DFT results

When trigonal Sn2TeO6 (space group P-31m) is calculated with r2SCAN+D3(BJ), the electron effective mass is 1.46 electron masses. We ran B3PW91 on cubic RhBiSe (space group P2_13) and found that its onset of strong absorption (10 per μm) is 1.681 eV, its reflectance at 589 nm is 55.77 %, its refractive index at 589 nm is 6.351, its extinction coefficient at 589 nm is 1.842, its refractive index at 193 nm is 1.179 and its extinction coefficient at 193 nm is 2.348. When tetragonal RbAgC2 (space group P4/mmm) is calculated with rSCAN, the volume is 26.7 Å³ per atom. When monoclinic fergusonite lutetium orthoniobate (-1% uniaxial strain along [010]) is calculated with HSE06+BSE (remark: doubtful), the binding energy of the lowest direct exciton is 0.838 eV, the energy of the lowest bright exciton is 4.963 eV and the refractive index at 589 nm with excitons is 2.245. When trigonal vanadium hemicarbide (V2C) (space group P-3m1) is calculated with GGA-PBEsol, the lowest optical phonon at the zone centre (negative if imaginary) is 222.1 cm⁻¹. When orthorhombic Ta7W (space group Cmmm) (-1% uniaxial strain along [100]) is calculated with r²SCAN, the density of states within about 0.2 eV of the Fermi level is 1.142 states/eV per atom, the energy relative to the unstrained cell is 0.663 meV/atom and the uniaxial stress, positive in tension is -1.603 GPa. When tetragonal W5Ta (space group P4/mmm) (+2% biaxial strain in the (001) plane) is calculated with r²SCAN, the strain normal to the (001) plane is -1.627 %. When orthorhombic Mn2C (space group Pnnm) (+1.6% uniaxial strain along [010], other dimensions held) is calculated with SCAN, the density of states within about 0.2 eV of the Fermi level is 0.466 states/eV per atom, the spin polarisation near the Fermi level is -18.26 % and the largest spin moment on one atom is 2.797 μB. We ran vdW-DF2 on α-krypton(II) fluoride (at 1 GPa) and found that its calculated smallest direct gap is 2.389 eV. We ran GGA-PBEsol on monoclinic Mn6InGa3Al2 (space group Cm) and found that its magnetic moment is 1.21 μB per atom. When trigonal Ti3Si5C8 (space group P3m1) (-1% biaxial strain in the (11-20) plane) is calculated with GGA-PBEsol, the calculated smallest direct gap is 0.738 eV. We ran r2SCAN+D3(BJ) on C10H6Br2AuI4N2 (space group P-1) and found that its density is 3.726 g/cm³, its mean distance to the nearest neighbour is 1.477 Å, its lattice constant a is 6.749 Å, its lattice constant b is 8.664 Å, its lattice constant c is 8.751 Å and its mean distance from the Au site to its 2 nearest neighbours is 2.087 Å.